First-principles data

| Compound | System | Method | Remark | Result |
|---|---|---|---|---|
| Cl_O defect in a-In-Ga-Zn-O with a cation ratio of In:Ga:Zn = 2:1:2 | mean across sites | HSE06 | a learned potential made the glass; not checked against measurements; a lower hop is often missed; one hop doesn't show how mobile it is; the sites that gave a value needn't be typical | minimum hopping barrier Eb of Cl in charge state +1 1.36 eV |
| F on O's site in amorphous In-Ga oxide (In:Ga = 1:1) | mean over 3 sites with 2 In + 1 Ga around the defect's anion | HSE06 | a learned potential made the glass; not checked against measurements; a lower hop is often missed; one hop doesn't show how mobile it is | minimum hopping barrier Eb of F in charge state +1 0.91 eV |
| H interstitial in amorphous Sn-Zn-O (Sn:Zn = 1:1) | mean across sites | HSE06 | a learned potential made the glass; not checked against measurements | lowest single-hop barrier for proton transfer to another O, charge +1 0.69 eV |
| H interstitial in amorphous In-Nb-O (In:Nb = 5:1) | mean of 3 sites, metal coordination of the hydroxyl O: 1 In + 1 Nb | HSE06 | a learned potential made the glass; not checked against measurements | lowest single-hop barrier for proton transfer to another O, charge +1 0.82 eV |
| F at an interstitial site in amorphous In-Ga-Zn oxide (In:Ga:Zn = 2:1:3 at. ratio) | mean across sites | HSE06 | a learned potential made the glass; not checked against measurements; a lower hop is often missed; one hop doesn't show how mobile it is | minimum hopping barrier Eb of F in charge state -1 0.94 eV |
| molecular H2 at an interstitial site in a-In2O3 | void-adjacent site average | HSE06 (relaxed in HSE06) | a learned potential made the glass; not checked against measurements | E_mig of the lowest-barrier single jump of H2 at q = 0 0.68 eV |
| F interstitial in amorphous In-Zn-O (In:Zn = 1:3) | mean across sites | DD-PBE0 | a learned potential made the glass; not checked against measurements; a lower hop is often missed; one hop doesn't show how mobile it is | minimum hopping barrier Eb of F in charge state -1 0.81 eV |
| O vacancy holding one H in amorphous In-Ti oxide (In:Ti = 5:1) | mean across sites | HSE06 | a learned potential made the glass; not checked against measurements; in r2SCAN it would probably ionise first at some sites | lowest elementary-step barrier for H leaving a metal to become a hydroxyl, charge +1 1.13 eV; lowest saddle-point energy relative to the initial site for one H hop between metals, q = +1 1.37 eV |